r2SCAN+rVV10 run on H adsorbed on clean Ni(111), coverage 9.6 nm⁻², 0.62 nm² cell (remark: from a provisional projection; its electronic state is in doubt) finished: ICOHP_avg,before of retained Ni–Ni back bonds for surface Ni that ends up bonded to 2 added H = -1.09 eV, ⟨ICOHP⟩ of intact Ni–Ni backbonds, after modification, surface Ni with 2 added H = -0.94 eV